DFT results

r2SCAN run on F_O in amorphous In-Zn oxide (In:Zn = 1:5), O site, host d(O–Zn) = 1.95, 1.96, 1.96, 2.01 Å, EF = E_CBM, μ = ½E(F2) and ½E(O2) (remark: a learned potential made the glass; not checked against measurements; one site in one model) finished: formation energy of the defect in the +1 charge state = -1.06 eV
RPBE//rev-vdW-DF2 run on atomic oxygen adsorbed on ruthenium (10-15) with oxygen preadsorbed at 14.8 atoms/nm², slab area 1.35 × 10⁻¹⁴ cm² per cell (remark: the same calculation in rev-vdW-DF2 missed its lab check on clean surfaces; the layer rearranges into a higher form than its reference, and a lower one may exist; the search may have missed a lower arrangement of the layer) finished: formation energy w.r.t. H2O(g) + H2(g) = 2.46 eV, weakening of adsorption relative to the clean surface (positive if weaker) = 2.92 eV
rev-vdW-DF2 run on cyclo[C(CH)CHCHCHCH]* on Rh(211) (remark: this method missed its lab check) finished: formation energy w.r.t. CH4(g) + H2(g) = 5.00 eV
optB88-vdW//rev-vdW-DF2 run on Cp adsorbed on Mo(111) (remark: the same calculation in rev-vdW-DF2 missed its lab check) finished: formation energy w.r.t. CH4(g) + H2(g) = 3.61 eV
rev-vdW-DF2 run on adsorbed SiHN(CH3)2 on the Si termination of C49-TiSi2(021) (indexed with a < c < b) (remark: this method missed its lab check) finished: formation energy relative to CH4(g), NH3(g), SiH4(g) and H2(g) = 0.44 eV
HISS run on N on O's site in amorphous InGaZnO4 (cooled at 3 K/ps), at an O site originally bonded to Ga at 1.88 Å, Zn at 2.02 Å, Zn at 2.10 Å, In at 2.29 Å, Fermi level at the conduction band minimum, against ½N2 and ½O2 (remark: a learned potential made the glass; not checked against measurements, and a related check on crystals missed; one site in one model; includes a lasting rearrangement of the glass) finished: formation energy of the defect in the +1 charge state = 5.42 eV
RPBE//rev-vdW-DF2 run on CHCCHCC adsorbed on the ScSi (010) face terminated by scandium and silicon (c axis shortest, b axis longest) (remark: the same calculation in rev-vdW-DF2 missed its lab check) finished: formation energy w.r.t. CH4(g) + H2(g) = 8.54 eV
RPBE//rev-vdW-DF2 run on cyclo[CCH2CH2CHCCH2CH2CH]* on Ir(111) (remark: the same calculation in rev-vdW-DF2 missed its lab check) finished: formation energy w.r.t. CH4(g) + H2(g) = 9.46 eV
optB88-vdW//rev-vdW-DF2 run on Rh(PF3)4 on Si-terminated RhSi(011) (MnP prototype, axes b < a < c) (remark: the same calculation in rev-vdW-DF2 missed its lab check; some starts fell apart, so it may be short-lived) finished: ΔE_form (ref. Rh(s), HF(g), PH3(g), H2(g)) = -9.43 eV
RPBE//rev-vdW-DF2 run on SiHF2 adsorbed on the (10-12) facet of NbSi2 with Si as the terminating layer (remark: the same calculation in rev-vdW-DF2 missed its lab check) finished: reaction energy to form it from the gases HF, SiH4 and H2 = -2.34 eV
RPBE//rev-vdW-DF2 run on SiHBr adsorbed on the (110) facet of Mo3Si with Si as the terminating layer (remark: the same calculation in rev-vdW-DF2 missed its lab check; some starts fell apart, so it may be short-lived) finished: reaction energy to form it from the gases SiH4, HBr and H2 = -1.33 eV
RPBE//rev-vdW-DF2 run on SiCl3 adsorbed on the (10-12) facet of TaSi2 with Si as the terminating layer (remark: the same calculation in rev-vdW-DF2 missed its lab check) finished: reaction energy to form it from the gases HCl, SiH4 and H2 = -2.18 eV